Computed values

Nb₄CuSn [I422] (at the lattice parameters of Nb₄CuGa) was studied in r2SCAN, where its mean distance to the nearest neighbour equals 2.612 Å and its mean distance from the Sn site to its 10 nearest neighbours equals 2.668 Å.

Within r2SCAN, BaIn2AgZn [I4mm] (on the lattice of BaMg2AgZn) is found to have a mean distance to the nearest neighbour of 2.941 Å and a mean distance from the In site to its 4 nearest neighbours of 2.887 Å.